- UCuGa (space group #189): PBEsol+SOC theoretical electronic band gap 0.00 eV
- FeCo5Cd2 (space group #139): BEEF-vdW V/N 13.6 A^3/atom
- Mg3Zn5S6Se2 (space group #156), in the unit cell of Cd3Zn5S6Se2: M08-HX theoretical smallest direct gap 5.035 eV
- Cd2Zn2S3Se (space group #156), in the unit cell of Mg2Zn2S3Se: GGA-PBEsol lowest zone-centre optic mode frequency (negative when imaginary) 27.76 cm⁻¹